Calculated properties

monoclinic GaAgLiBr$_5$ (C2/c) was studied in hybrid DFT (HSE06), where its calculated band gap equals 3.88 eV.
Within DFT (r2SCAN), monoclinic CaTa$_2$O$_{21}$P$_6$ (C2/m) is found to have a calculated band gap of 3.72 eV.
hexagonal Zn$_3$GdN$_3$ (P6$_3$/mmc) was studied in hybrid DFT (HSE06), where its calculated band gap equals 1.80 eV.
Within hybrid DFT (HSE06), AgInSnSe3 (Cmcm) is found to have a calculated band gap of 1.09 eV.